DFT results

reduced-density amorphous InGaZnO4 (ρ = 5.24 g cm⁻³), Ga atom (bonded to 4 O; 2.69 Å from the defect) at interstitial H (charge -1; as a hydroxyl; nearest metals Zn at 2.5 Å, Ga at 2.7 Å, In at 2.9 Å, Ga at 3.3 Å and Ga at 3.6 Å); DFT-r2SCAN (remark: such values missed their lab check; a learned potential made the glass; metals trap two of the electrons, and in HSE06 such forms are almost never as stable as charge +1; includes a lasting rearrangement of the glass); NQCC C_Q for Ga-71: 16.1 MHz; asymmetry parameter of the nuclear quadrupole interaction: 0.78
amorphous indium gallium zinc oxide with an atomic ratio of In:Ga:Zn = 2:1:1, Ga atom (bonded to 4 O; 3.46 Å from the defect) at an O vacancy holding one H (charge +1; as H on metal; the missing O was bonded to 2 In and 2 Zn; nearest metals Zn at 1.8 Å, Zn at 2.0 Å, In at 2.3 Å, In at 2.6 Å and Ga at 3.4 Å); DFT-r2SCAN (remark: such values missed their lab check; a learned potential made the glass); NQCC C_Q for Ga-71: 18.3 MHz; asymmetry parameter of the nuclear quadrupole interaction: 0.23
amorphous Ga-Zn oxide (Ga:Zn = 1:1), Ga atom (bonded to 4 O; 2.25 Å from the defect) at interstitial H (charge -1; as H on metal; nearest metals Zn at 1.6 Å, Zn at 1.9 Å, Ga at 2.2 Å, Ga at 3.0 Å and Ga at 3.1 Å); HSE06 on r²SCAN geometries (remark: such values missed their lab check; a learned potential made the glass; usually not the lowest form at this charge; the sign means little, as η is near 1); NQCC C_Q for Ga-71: -11.1 MHz
amorphous indium gallium zinc oxide with an atomic ratio of In:Ga:Zn = 2:2:1, Ga atom (bonded to 5 O; 3.58 Å from the defect) at interstitial H (charge -1; as a hydroxyl; nearest metals Ga at 2.4 Å, In at 2.6 Å, In at 2.7 Å, In at 3.2 Å and In at 3.2 Å); HSE06 on r²SCAN geometries (remark: such values missed their lab check; a learned potential made the glass; metals trap two of the electrons, and in HSE06 such forms are almost never as stable as charge +1; includes a lasting rearrangement of the glass); NQCC C_Q for Ga-71: 8.4 MHz
amorphous In-Ga-Zn oxide (In:Ga:Zn = 1:2:1), Ga atom (bonded to 4 O; 2.89 Å from the defect) at an O vacancy holding one H (charge -1; as H on metal; the missing O was bonded to 3 In and 1 Ga; nearest metals Ga at 2.3 Å, In at 2.3 Å, In at 2.4 Å, In at 2.5 Å and Zn at 3.1 Å); LAK on r²SCAN geometries (remark: such values missed their lab check; a learned potential made the glass; it may ionize in a larger cell; metals trap two of the electrons, and in HSE06 such forms are almost never as stable as charge +1; includes a lasting rearrangement of the glass); NQCC C_Q for Ga-71: -15.9 MHz
a-Ga2O3, Ga atom (bonded to 4 O; 2.59 Å from the defect) at an O vacancy (charge 0; the missing O was bonded to 3 Ga; nearest metals Ga at 1.1 Å, Ga at 1.7 Å, Ga at 2.6 Å, Ga at 3.1 Å and Ga at 3.5 Å); HSE06 on r²SCAN geometries (remark: such values missed their lab check; a learned potential made the glass); NQCC C_Q for Ga-71: 31.6 MHz
amorphous indium gallium zinc oxide with an atomic ratio of In:Ga:Zn = 2:3:1, Ga atom (bonded to 5 O; 2.96 Å from the defect) at interstitial H (charge -1; as a hydroxyl; nearest metals Ga at 2.5 Å, In at 2.5 Å, Ga at 2.6 Å, Ga at 3.0 Å and Ga at 3.0 Å); DFT-r2SCAN (remark: such values missed their lab check; a learned potential made the glass; it may ionize in a larger cell; metals trap two of the electrons, and in HSE06 such forms are almost never as stable as charge +1); NQCC C_Q for Ga-71: 9.3 MHz; asymmetry parameter of the nuclear quadrupole interaction: 0.61
indium gallium oxide (amorphous, 1 In per 5 Ga), Ga atom (bonded to 5 O; 3.71 Å from the defect) at an O vacancy holding two H (charge 0; as two H on metals; the missing O was bonded to 3 Ga; nearest metals Ga at 2.0 Å, Ga at 2.0 Å, Ga at 2.5 Å, Ga at 3.2 Å and Ga at 3.6 Å); HSE06 on r²SCAN geometries (remark: such values missed their lab check; a learned potential made the glass); NQCC C_Q for Ga-71: -22.9 MHz
amorphous indium gallium zinc oxide with an atomic ratio of In:Ga:Zn = 3:1:2, Ga atom (bonded to 5 O; 3.19 Å from the defect) at interstitial H (charge -1; as H on metal; nearest metals In at 1.7 Å, Ga at 1.9 Å, Zn at 2.9 Å, Ga at 3.0 Å and Ga at 3.2 Å); LAK on r²SCAN geometries (remark: such values missed their lab check; a learned potential made the glass; usually not the lowest form at this charge); NQCC C_Q for Ga-71: -17.7 MHz
amorphous indium gallium zinc oxide with an atomic ratio of In:Ga:Zn = 1:1:2, Ga atom (neighbours O at 1.81, 1.88 and 1.96 Å; H at 1.57 Å; nearest metal Zn at 2.79 Å; 1.57 Å from the defect) at an O vacancy holding two H (charge 0; as two H on metals; the missing O was bonded to 1 In, 1 Ga and 2 Zn; nearest metals In at 1.9 Å, Zn at 2.4 Å, Zn at 2.4 Å, Ga at 2.7 Å and Zn at 3.4 Å); HSE06 on r²SCAN geometries (remark: such values missed their lab check; a learned potential made the glass; includes a lasting rearrangement of the glass); NQCC C_Q for Ga-71: 29.1 MHz; asymmetry parameter of the nuclear quadrupole interaction: 0.45
indium gallium oxide (amorphous, 1 In per 2 Ga), Ga atom (bonded to 5 O at 1.87 to 2.10 Å), no defects, quench #1; LAK on r²SCAN geometries (remark: such values missed their lab check; a learned potential made the glass); NQCC C_Q for Ga-71: -23.3 MHz
amorphous indium gallium zinc oxide with an atomic ratio of In:Ga:Zn = 1:1:4, Ga atom (bonded to 4 O at 1.81 to 1.87 Å), no defects, quench #1; HSE06 on r²SCAN geometries (remark: such values missed their lab check; a learned potential made the glass; the sign means little, as η is near 1); NQCC C_Q for Ga-71: 13.4 MHz
amorphous Ga-Zn oxide (Ga:Zn = 1:5), Ga atom (bonded to 4 O at 1.79 to 1.86 Å), defect-free, quenched sample 1; HSE06 on r²SCAN geometries (remark: such values missed their lab check; a learned potential made the glass); NQCC C_Q for Ga-71: -7.1 MHz
gallium zinc oxide (amorphous, 2 Ga per 1 Zn), Ga atom (bonded to 4 O and 1 H; to 4 O without the defect; 1.78 Å from the defect) at an O vacancy holding two H (charge +2; as one H on metal and a hydroxyl; the missing O was bonded to 3 Ga; nearest metals Ga at 1.6 Å, Ga at 2.0 Å, Ga at 2.7 Å, Ga at 3.4 Å and Ga at 3.4 Å); DFT-r2SCAN (remark: such values missed their lab check; a learned potential made the glass; includes a lasting rearrangement of the glass); NQCC C_Q for Ga-71: 23.5 MHz; asymmetry parameter of the nuclear quadrupole interaction: 0.45
amorphous indium gallium zinc oxide with an atomic ratio of In:Ga:Zn = 1:3:2, Ga atom (bonded to 4 O; 2.74 Å from the defect) at an O vacancy (charge 0; the missing O was bonded to 2 In and 1 Ga; nearest metals Ga at 1.6 Å, In at 1.7 Å, In at 2.2 Å, Zn at 2.7 Å and Ga at 2.7 Å); HSE06 on r²SCAN geometries (remark: such values missed their lab check; a learned potential made the glass); NQCC C_Q for Ga-71: 21.2 MHz
amorphous In-Ga-Zn oxide (In:Ga:Zn = 2:1:3), Ga atom (bonded to 4 O; 3.40 Å from the defect) at interstitial H (charge +1; as a hydroxyl; nearest metals Zn at 2.5 Å, Zn at 2.5 Å, In at 2.7 Å, Zn at 2.7 Å and In at 3.0 Å); HSE06 on r²SCAN geometries (remark: such values missed their lab check; a learned potential made the glass; the sign means little, as η is near 1); NQCC C_Q for Ga-71: 17.1 MHz
amorphous indium gallium zinc oxide with an atomic ratio of In:Ga:Zn = 3:2:1, Ga atom (bonded to 4 O; 3.08 Å from the defect) at interstitial H (charge +1; as a hydroxyl; nearest metals Ga at 2.4 Å, Zn at 2.5 Å, Ga at 3.1 Å, In at 3.2 Å and Zn at 3.7 Å); DFT-r2SCAN (remark: such values missed their lab check; a learned potential made the glass); NQCC C_Q for Ga-71: 9.6 MHz; asymmetry parameter of the nuclear quadrupole interaction: 0.69
amorphous indium gallium zinc oxide with an atomic ratio of In:Ga:Zn = 1:4:1, Ga atom (bonded to 4 O; 3.62 Å from the defect) at interstitial H (charge +1; as a hydroxyl; nearest metals Ga at 2.5 Å, Zn at 2.5 Å, In at 3.0 Å, Ga at 3.4 Å and In at 3.4 Å); LAK on r²SCAN geometries (remark: such values missed their lab check; a learned potential made the glass); NQCC C_Q for Ga-71: -5.7 MHz
gallium zinc oxide (amorphous, 1 Ga per 2 Zn), Ga atom (bonded to 4 O; to 5 O without the defect; 2.59 Å from the defect) at interstitial H (charge -1; as a hydroxyl; nearest metals Zn at 2.3 Å, Zn at 2.4 Å, Ga at 2.6 Å, Ga at 2.6 Å and Ga at 2.9 Å); HSE06 on r²SCAN geometries (remark: such values missed their lab check; a learned potential made the glass; metals trap two of the electrons, and in HSE06 such forms are almost never as stable as charge +1); NQCC C_Q for Ga-71: -13.2 MHz